crystal & space group & case & method & calculated energy band gap [eV] & measured \\
\hline
MgZnS2 & R3m & - & M11-L & 2.4 & - \\
CsAu & P-6m2 & - & DD-r2SCANH & 3.6 & CsAu (CsCl type, Pm-3m): optical gap = 2.6 eV (298 K) \\
Ca2AuP & R3m & - & PBE0 & 1.3 & - \\
lanthanum fluorosulfide (LaSF) & R-3m & - & B1WC & 3.8 & LaSF (tetragonal, PbFCl type, P4/nmm): optical gap = 3.0 eV (diffuse reflectance) \\
Mg3Cd2ZnS6 & P-4m2 & - & rev-vdW-DF2 & 2.1 & - \\
YNiCdSi2 & I-4m2 & fixed YNiZnSi2 cell & LAK & 0.0 & - \\
In4BiSb3 & I4mm & 1 GPa & HSE06 & 0.0 & - \\
Sr2MgAlIn2 & Cm & - & PBEsol+D3(BJ) & 0.0 & - \\
Na2ThP2 & P-3m1 & uniaxially strained by +3% along [0001] & LDA (VWN) & 1.3 & - \\
WMoPt2 & P4/mmm & - & HSE03 & 0.0 & - \\
Rb2Li2CaZnSe4 & C222 & shear strain of +3.38% between the [010] and [001] directions & r2SCAN & 2.6 & - \\
SrCu2O2 & I4_1/amd & uniaxially strained by -1% along [001] & B1WC & 3.1 & unstrained SrCu2O2 (I41/amd): band gap = 3.3 eV (298 K) \\
copper (Cu) & Fm-3m & shear strain of +3.6% between the [001] and [110] directions & HSEsol & 0.0 & unstrained Cu (Fm-3m): band gap = 0 eV (a metal, no gap) \\
GeSn2C3 & P3m1 & - & HSE06 & 2.1 & - \\
TaW2NbP4 & P-6m2 & - & r2SCAN & 0.0 & - \\
aluminum antimonide (AlSb) & P6_3/mmc & ε_biax = -2% in the (0001) plane & WC & 0.0 & unstrained AlSb (sphalerite, F-43m): band gap = 1.6 eV (298 K) \\
Mg3ZnS2SeTe & Pm & - & HSE06 & 2.9 & - \\
HfGeN2O & I4mm & - & HSE06 & 1.1 & - \\
InAlN2 & R3m & ε_biax = -1.6% in the (10-10) plane & MGGAC & 1.5 & Al0.5In0.5N (alloy, wurtzite, P63mc): optical gap = 2.56 eV (film, sputtered on sapphire, degenerate n-type 10^20-10^21 cm-3, Burstein-Moss shifted) \\
IrSn2 & Fm-3m & - & HSE06 & 0.0 & band gap = 0 eV (a metal, no gap) \\
B4AlSb3As2 & Imm2 & uniaxially strained by +2.25% along [001] & HSE06 & 0.0 & - \\
Sr2Ca2SbBiO & I4mm & uniaxially strained by -2% along [001] & DD-r2SCANH & 1.7 & - \\
InZrTe & P4/nmm & - & HISS & 0.0 & - \\
CsKS & R-3m & on the lattice of CsRbS & DSH & 4.3 & - \\
Y2AsSe & Pmmn & - & HSE06 & 0.0 & - \\
InAl2PAs2 & I-4m2 & 3 GPa & LDA & 1.2 & - \\
InB3P2As2 & P3m1 & - & rev-vdW-DF2 & 0.0 & - \\
Rb2SeCl4IBr & I4mm & - & rMGGAC & 2.1 & - \\
Zr2CoRh & P4/mmm & - & PBEsol & 0.0 & - \\
KNa2Ag3SbP & R3m & - & WC & 0.4 & - \\
LaZnGe & P6/mmm & - & HSE06 & 0.0 & - \\
Cd6TeS5 & Cm & - & B1WC & 1.5 & - \\